Formula & Space group & System & Method & Remark & Result \\
\hline
HfZrO4 & Pc & Mg on Hf's site next to Sc on Hf's site, polar orthorhombic phase, Hf and Zr in alternate (001) planes, charge -1 & DFT (r2SCAN) & - & QTAIM charge of a single Zr atom 4.7 Å away from the defect centre 2.66 e \\
hydroxylated monoclinic ZrO2(-111), with 4.5 bridging OH per nm² & - & surface Zr atom (bonded to 6 O, and to O of the adsorbate; 1.5 Å below the adsorbate-free surface's top heavy atom; one of 2 alike) beside reacted 2,2,6,6-tetramethyl-3,5-heptanedione (enol) (split into C11H19O2 (on Zr) and H (on O)), coverage 0.56 per nm² & r2SCAN on r2SCAN+rVV10 geometries & other products may be lower & atoms-in-molecules (AIM) charge on Zr in the ground state 2.67 e; net Bader charge of the core-ionized zirconium atom, core-hole charge included 2.72 e; spread of the Zr 3d5/2 initial-state shifts across like atoms (highest minus lowest) 0.27 eV \\
hydroxylated monoclinic HfO2(-111), with 2.3 terminal OH, 2.3 bridging OH and 2.3 H2O per nm² & - & Zr atom (in C9H17N2Zr; bonded to 2 N and 5 C, and to 2 O of the surface) of the adsorbed product of the step O-H* + ZrCp(NMe2)3 → O-Zr(C5H5)(NMe2)2* + HNMe2, coverage 0.76 per nm² & r2SCAN on r2SCAN+rVV10 geometries & the product may have lower forms & atoms-in-molecules (AIM) charge on Zr in the ground state 2.39 e; net Bader charge of the core-ionized zirconium atom, core-hole charge included 2.28 e; Bader electron gain ΔN of the adsorbate in response to core ionization (overestimates the transferred charge) 0.22 \\